Computed values

- SrRu3O6 (C2/m): r²SCAN (remark: the magnetic order is undecided) magnetic moment per atom 0.40 Bohr magnetons per atom
- Sr6Mn2Fe2O13 (Cmmm): r²SCAN atomic volume 13.0 Å³ per atom
- ZnFe2(AsO4)2(OH)2 (P21/c): r²SCAN+U largest site-resolved magnetic moment 3.96 Bohr magnetons, magnetization 0.00 T, E(lowest non-FM order) − E(FM) -44 meV per magnetic atom
- InSiAsO6 (P312): r²SCAN+rVV10 magnetic moment per atom 0.00 Bohr magnetons per atom
- Co2Zr25Br48 (R3m): HSE06 computed VBM–CBM gap 1.04 eV
- Hf11N12 (R-3m), (0001) surface: r²SCAN surface formation energy 0.14 J/m2
- ordered Sn0.25Ge0.75Te (R3m), (11-20)-oriented surface: r²SCAN+rVV10 surface formation energy 0.42 J/m2
- Cs2Ba4CuZn4Ge4Si25 (I-4): r²SCAN formation enthalpy -0.20 eV/atom
- CuMoO4 (C2/c): r²SCAN+U crystal density 3.76 g/cm³
- fergusonite SmNbO4, (010)-oriented surface: the study of adsorption in HSE06 (starting from r²SCAN's structures) OH adsorption energy (HSE06) 2.28 eV
- Li11Ti24N36 (Cmmm): r²SCAN atomic volume 9.4 Å³ per atom
- GdHg7Zn8PSe8S7 (Cm), (11-3) surface: r²SCAN+rVV10 surface formation energy 0.50 J/m2
- La3NTe (P63/mmc): r²SCAN+rVV10 atomic volume 25.3 Å³ per atom
- Rh4Zr3Te4 (P-43m): r²SCAN+rVV10 shear modulus 47 GPa, E-modulus 124 GPa
- Ba2ThTe4 (I-42d): the study of doping limits (r²SCAN+rVV10, against HSE06's band edges) p-type doping limit above the VBM 0.50 eV, n-type pinning energy below the CBM 0.47 eV
- SrRu2Sb2 (I4/mmm): r²SCAN crystal density 7.81 g/cm³, crystal binding energy relative to isolated atoms 4.40 eV/atom, total density of states (TDOS) at EF 0.307 per eV per atom